* corundum (aluminum oxide), indium substitutional on aluminum (In_Al): G0W0@r²SCAN + r²SCAN relaxation energies (remark: the host's gap may be too narrow; not converged with the cell's size; not checked against measurements) ε(-2/0) − Ev 8.32 eV
* Al7BN8 (space group Cm), magnesium substitutional on boron (Mg_B), alloy with ordered site occupancies: DD-RSH-CAM (remark: this method missed its lab check) acceptor ionization energy (-1/0) 0.96 eV, Ec − ε(-1/0) 4.95 eV
* ferroelectric lithium niobate (space group R3c), interstitial chromium atom (Cr_i): DD-RSH-CAM (remark: a lower state may be missing; less sure for a partly filled d or f shell; the guest may have taken a host atom's site; this method missed its lab check) ε(+2/+3) − Ev 5.23 eV, Ec − ε(+2/+3) 1.06 eV
* B4 zinc oxide, zinc-site vacancy (V_Zn), total magnetic moment 1 μB for q = -1 and 0 μB for q = -2: HSE06 ε(-2/-1) − Ev 1.10 eV, Ec − ε(-2/-1) 1.44 eV
* zincblende gallium antimonide, interstitial molybdenum atom (Mo_i): DD-RSH-CAM (remark: an unsure finite-size correction; a lower state may be missing; spin-orbit coupling matters here, and is left out; less sure for a partly filled d or f shell; this method missed its lab check) ε(0/+1) − Ev 0.40 eV, donor ionization energy (0/+1) 0.61 eV
* baddeleyite-type hafnia, palladium substitutional on hafnium (Pd_Hf), total magnetic moment 0 μB for q = 0 and 1 μB for q = -1: HISS (remark: this method missed its lab check) acceptor ionization energy (-1/0) 2.66 eV, Ec − ε(-1/0) 3.92 eV
* disilicon dinitride oxide (space group Cmc2_1), interstitial molybdenum atom (Mo_i): HSE06 (remark: a lower state may be missing; less sure for a partly filled d or f shell; a charge may not be stable; the carriers may be the host's own; the host's gap may be too narrow; this method missed its lab check) ε(-4/-3) − Ev 6.59 eV, Ec − ε(-4/-3) 0.00 eV
* bixbyite yttria, nickel substitutional on yttrium (Ni_Y), ground-state structure at each charge state q: DD-r²SCAN (remark: not checked against measurements) acceptor ionization energy (-1/0) 1.75 eV, d(ET − EV)/dp, 0/-1 level 38 meV/GPa, d[EC − ε(0/-1)]/dP -8 meV/GPa
* diamond-cubic germanium (space group Fd-3m), interstitial potassium atom (K_i): HSE06 + a hydrogenic model with r²SCAN's band mass (remark: an unsure finite-size correction; a lower state may be missing; spin-orbit coupling matters here, and is left out; too shallow, from the light mass at Γ; this method missed its lab check) ε(0/+1) − Ev 0.76 eV, donor ionization energy (0/+1) 0.00 eV
* Mo on Zr's site in free-standing monolayer 1T-ZrSe2: HSE06 (remark: depends on the cell's size; such values missed their lab check) ε(0/+1) − Ev -0.04 eV, donor ionization energy (0/+1) 1.25 eV, defect level ε(+1/0) with respect to the vacuum level -6.22 eV
* one K interstitial in porous carbon-doped oxide (SiCOH) with a methyl-to-Si ratio of 2/3, lowest-energy site per supercell, averaged over supercells: HSE06 on r²SCAN geometries (remark: not checked against measurements; the glass is a bond-switching model; charge or spin leaves the guest in some cells) ε(0/+1) − Ev 6.03 eV
* wurtzite beryllium oxide (space group P6_3mc), boron substitutional on oxygen (B_O): HSE06 (remark: an unsure finite-size correction; the host's gap may be too narrow) ε(+3/+5) − Ev 2.00 eV, Ec − ε(+3/+5) 7.56 eV
* substitutional Ba on the Mo site in freestanding 2H-MoS2 monolayer: HSE06 (remark: the same atoms are lower as another defect; such values missed their lab check) ε(0/+1) − Ev 0.31 eV, donor ionization energy (0/+1) 1.91 eV, defect level ε(+1/0) with respect to the vacuum level -6.07 eV, acceptor ionization energy (-1/0) 1.24 eV, Ec − ε(-1/0) 0.98 eV, defect level ε(0/-1) with respect to the vacuum level -5.13 eV
* tin atom replacing tungsten next to a missing selenium atom in a free-standing 2H-WSe2 monolayer: r²SCAN+rVV10 (remark: such values missed their lab check) ε(-2/-1) − Ev 1.77 eV, Ec − ε(-2/-1) -0.07 eV, defect level ε(-1/-2) with respect to the vacuum level -3.57 eV
* AlSb (space group F-43m), W on Al's site: HSE06 (remark: spin-orbit coupling matters here, and is left out; less sure for a partly filled d or f shell) ε(0/+1) − Ev 0.76 eV, donor ionization energy (0/+1) 0.99 eV, acceptor ionization energy (-1/0) 1.17 eV, Ec − ε(-1/0) 0.59 eV
* wurtzite cadmium sulphide (space group P6_3mc), ruthenium substitutional on cadmium (Ru_Cd): HSE06 (remark: less sure for a partly filled d or f shell) ε(+1/+2) − Ev 0.70 eV, Ec − ε(+1/+2) 1.53 eV, ε(0/+1) − Ev 1.03 eV, donor ionization energy (0/+1) 1.20 eV
* N_S in free-standing monolayer 1T-HfS2: r²SCAN+rVV10 + spin-orbit coupling (remark: a shallow level, mostly set by the cell's size; depends on the cell's size; such values missed their lab check) acceptor ionization energy (-1/0) 0.20 eV, Ec − ε(-1/0) 1.36 eV, defect level ε(0/-1) with respect to the vacuum level -6.44 eV
* α-quartz silica (space group P3_221), interstitial chromium atom (Cr_i): DD-RSH-CAM (remark: a lower state may be missing; less sure for a partly filled d or f shell; the host's gap may be too wide; this method missed its lab check) ε(+1/+2) − Ev 6.29 eV, Ec − ε(+1/+2) 4.63 eV, ε(0/+1) − Ev 8.55 eV, donor ionization energy (0/+1) 2.38 eV, acceptor ionization energy (-1/0) 9.38 eV, Ec − ε(-1/0) 1.54 eV
* OH on P's site in free-standing monolayer phosphorene: HSE06 (remark: the carrier is lower when delocalised; such values missed their lab check) acceptor ionization energy (-1/0) 2.15 eV, Ec − ε(-1/0) -0.55 eV, defect level ε(0/-1) with respect to the vacuum level -3.31 eV
* interstitial O in amorphous InGaZnO4, at a site where it rests at charge 0 as a peroxide ion, with O bonded to In at 2.15 Å, Ga at 2.20 Å, In at 2.30 Å, and O bonded to Ga at 1.95 Å, Zn at 2.13 Å: HSE06 (remark: a learned potential made the glass; not checked against measurements, and a related check on crystals missed; one site in one model; includes a lasting rearrangement of the glass) ε(-2/0) − Ev 1.69 eV
* bixbyite indium(III) oxide (space group Ia-3), lithium substitutional on indium (Li_In), ground-state structure at each charge state q: HSE06 (remark: not checked against measurements) ε(-2/0) − Ev 1.71 eV, d(ET − EV)/dp, 0/-2 level 11 meV/GPa, d[EC − ε(0/-2)]/dP 26 meV/GPa
* extra copper atom in a borosilicate glass with four B to 15 Si atoms, lowest-energy site per supercell, averaged over supercells: DD-PBE0 on r²SCAN geometries (remark: not checked against measurements; the glass is a bond-switching model) ε(+1/+2) − Ev 3.05 eV, ε(0/+1) − Ev 7.65 eV, acceptor ionization energy (-1/0) 8.05 eV
* beta-silicon nitride, tantalum substitutional on silicon (Ta_Si), total magnetic moment 1 μB for q = -2 and 0 μB for q = -3: r²SCAN (remark: this method missed its lab check) ε(-3/-2) − Ev 4.73 eV, Ec − ε(-3/-2) 0.26 eV
* α-gallium nitride, strontium substitutional on gallium (Sr_Ga), ground-state structure at each charge state q: r²SCAN (remark: not checked against measurements) acceptor ionization energy (-1/0) 0.40 eV, d(ET − EV)/dp, 0/-1 level 2 meV/GPa, d[EC − ε(0/-1)]/dP 34 meV/GPa
* cubic diamond (carbon), interstitial phosphorus atom (P_i): G0W0@r²SCAN + r²SCAN relaxation energies (remark: a lower state may be missing; the host's gap may be too narrow; not converged with the cell's size; not checked against measurements) ε(0/+1) − Ev 1.90 eV, acceptor ionization energy (-1/0) 4.44 eV
* Ti adsorbed on free-standing single-layer SnO: HSE06 (remark: the defect holds the carrier little better than the perfect sheet does; the electrons may not be bound; the same atoms are lower as another defect; an unsure charge correction; such values missed their lab check) ε(-2/0) − Ev 4.23 eV, Ec − ε(-2/0) -0.24 eV, defect level ε(0/-2) with respect to the vacuum level -1.87 eV
* arsenic selenide (space group C2/m), interstitial ruthenium atom (Ru_i): r²SCAN+rVV10 with HSE06 band edges (remark: a lower state may be missing; less sure for a partly filled d or f shell; this method missed its lab check) ε(0/+2) − Ev 0.52 eV, Ec − ε(0/+2) 0.54 eV
* oxygen interstitial (O_i) in amorphous In-Zn oxide with In:Zn = 1:2, at a site where it rests at charge 0 as a peroxide ion, with O bonded to Zn at 1.99 Å, In at 2.13 Å, Zn at 2.45 Å, and O bonded to Zn at 2.08 Å, In at 2.30 Å, In at 2.31 Å: HSE06 (remark: a learned potential made the glass; not checked against measurements, and a related check on crystals missed; one site in one model; includes a lasting rearrangement of the glass) ε(-2/0) − Ev 1.24 eV
* 4H-SiC (space group P63mc), vacancy of C next to a vacancy of C, on the hexagonal site of C and the quasi-cubic site of C, net spin 1 μB at charge +3 and 0 μB at charge +2: r²SCAN (remark: the pair isn't bound at some charges; this method missed its lab check) ε(+2/+3) − Ev 0.13 eV, Ec − ε(+2/+3) 2.47 eV
* nickel interstitial embedded in the layer of an unsupported 1T-SnS2 monolayer: r²SCAN+rVV10 (remark: the same atoms are lower as another defect; a charge between them is left out, and may be lower; such values missed their lab check) ε(0/+2) − Ev 0.32 eV, Ec − ε(0/+2) 1.63 eV, defect level ε(+2/0) with respect to the vacuum level -6.79 eV
* W_Se in free-standing monolayer Janus 2H-WSSe: dielectric-dependent range-separated hybrid r²SCAN (remark: such values missed their lab check) acceptor ionization energy (-1/0) 2.16 eV, Ec − ε(-1/0) 0.61 eV, defect level ε(0/-1) with respect to the vacuum level -3.96 eV
* B-Ta2O5 (space group C2/c), As on Ta's site: HSE06 (remark: a charge may not be stable; the host's gap is unsure) ε(0/+1) − Ev 0.88 eV, donor ionization energy (0/+1) 3.88 eV